Computed values

With PET-MAD-S 1.6 (machine-learned potential), we obtain for the (110) surface of Sc5Sb4S (I4/mmm) (8.6 Å film) a surface energy of 0.51 J/m2. Calculations on the (001) surface of TiTaB3 (Cmcm) (6.1 Å film) with DFT (r2SCAN) yield a surface energy of 3.87 J/m2.